First-principles data

the reaction TiI4* + Si* → TiI3* + SiI* on Si-terminated C54-TiSi2(111) was studied in rev-vdW-DF2, where its transition-state Ti–I bond length for the bond being broken equals 3.43 Å, its TS I···Si distance (bond formation) equals 3.15 Å, its rigid-slab imaginary frequency at the first-order saddle point, given as a positive number equals 45 cm-1, its total net Bader charge of the adsorbed species in the TS geometry equals -0.66 e and its ZPE correction to the forward barrier equals -0.01 eV.